Simulation summary

Q: What does transition-state theory on r2SCAN+rVV10 (no better than guessing on published processes) give for the initial uptake of tricarbonyl(trimethylenemethane)ruthenium with no inhibitor on Si(100)-(2×1) with Cl-Si-Si-Cl dimers versus OH-terminated amorphous SiO2 (4.1 groups/nm²) (precursor supplied at 10 Pa) (remark: this method missed its lab check on sticking probabilities; first steps on ideal surfaces, not a film's selectivity; one patch of a glass that a learned potential made; the reference surface relaxed to a lower form; the slab has a lower form; this approach missed its lab check on selectivity)?
A: The base-10 logarithm of the ratio of uptake rates on Cl-passivated Si versus SiO2 at 150 °C is -14.2.